- Sn3SiS8, Bi at the Sn position (Bi_Sn) (site 2 of 2) in a sheet, site fraction 1/6: PBE E_vac − EF 6.34 eV
- PbCdTe2 (R-3m), neutral Pb vacancy, 28-atom cell: PBEsol average outward displacement of the defect's nearest neighbors 0.053 angstrom, displacement d_max of the most displaced host atom 0.095 angstrom
- tetragonal WTiO4(100) surface (I-4m2, no. 119), film 7.7 angstroms in thickness: WC surface energy per unit area 1.09 J/m^2
- monoclinic TiPdSi2(001) surface (P21/m, no. 11), film 13.7 angstroms in thickness: PBE (remark: doubtful: it includes the strain energy of another functional's geometry) surface energy per unit area 1.81 J/m^2